DFT results

Compound & Symmetry & Case & Functional & Remark & Result \\
\hline
trigonal CaMgZn2Al2 & P-3m1, No. 164 & zinc-site mercury (HgZn), substitution level 1/12 & r2SCAN & - & lattice constant a 4.412 Å; lattice constant c 7.115 Å; mean distance from the doped site to its 3 nearest neighbours 2.627 Å; change in volume per atom 0.904 % \\
rhombohedral TiNi3Si8 & R-3m, No. 166 & silicon-site germanium (GeSi) (site 1 of 4), 12.5% Ge-doped & vdW-DF2 & - & density of states within about 0.4 eV of the Fermi level 0.471 states/eV per atom \\
Co4ZnSi3 & R3 & neutral Si vacancy, 32-atom cell, from the pure elements & r2SCAN & doubtful & formation energy 3.17 eV \\
Ba2GeO2Te2 & P21/m & neutral Ge interstitial, 28-atom cell & HSE06 & - & theoretical widest gap near the Fermi level 0.665 eV; theoretical gap between filled and empty levels 0.440 eV \\